Calculated properties

[ωB97M(2) with measured sublimation enthalpies] reaction Cu(P(CH3)3)(acac)(g) + 7/4 O2(g) → Cu(s) + CH3C(O)CHCO(g) + P(CH3)3(g) + CO2(g) + 3/2 H2O(g), acac: acetylacetonate (remark: the same calculation in ωB97M-V missed its lab check): ΔrH(298 K) = -5.85 eV
[ωB97M(2) with measured sublimation enthalpies] reaction Pt(CH3)2(cod)(g) + 45/2 O3(g) → Pt(s) + 10 CO2(g) + 13/2 H2(g) + 45/2 O2(g) + 5/2 H2O(g), cod: 1,5-cyclooctadiene (remark: the same calculation in ωB97M-V missed its lab check): ΔrH(298 K) = -89.03 eV
[ωB97M(2) with measured sublimation enthalpies] reaction Ir(cod)Cp(g) + 33/2 O2(g) → Ir(s) + 13 CO2(g) + 3/2 H2(g) + 7 H2O(g), cod: 1,5-cyclooctadiene (remark: the same calculation in ωB97M-V missed its lab check): ΔrH(298 K) = -70.71 eV
[ωB97M(2) with measured sublimation enthalpies] WBr₅(g) + 5/2 H₂O(g) → W(s) + 5/4 O₂(g) + 5 HBr(g) (remark: the same calculation in ωB97M-V missed its lab check): ΔrH(298 K) = 6.82 eV
[ωB97M(2) with measured sublimation enthalpies] reaction Mo(C6H6)2(g) → Mo(s) + C6H6(g) + 3 C2H2(g) (remark: the same calculation in ωB97M-V missed its lab check): ΔrH(298 K) = 5.15 eV
[CCSD(T) with measured sublimation enthalpies] reaction Ru(Me-amd)2(CO)2(g) → Ru(s) + 2 CH3CHNCH3(g) + CH2NH(g) + HCN(g) + 2 CO(g), Me-amd: N,N'-dimethylacetamidinate: ΔrH(298 K) = 3.39 eV
[ωB97M-V with measured sublimation enthalpies and rev-vdW-DF2's formation energy of the solid] TiSi₂ deposition via Ti(C₆H₆)₂(g) + 2 SiH₄(g) → TiSi₂(s) + C₆H₆(g) + 3 C₂H₂(g) + 4 H₂(g) (remark: this method missed its lab check): ΔrH(298 K) = 3.70 eV
[CCSD(T) with measured sublimation enthalpies] reaction of Ni(CH₂CHCH₂)₂ vapor with 7 equiv of H₂ gas yielding solid nickel and 6 equiv of CH₄ gas: ΔrH(298 K) = -6.49 eV